Calculated properties

DFT (PBEsol) predicts that carbon substituting for indium (CIn) in zinc-blende InP (F-43m, No. 216) (charge state +1) has a C–P distance to the 4 nearest P neighbors of 1.99 Å and a force constant k of the C–P stretch (4 nearest P atoms) of 3.8 eV/Å².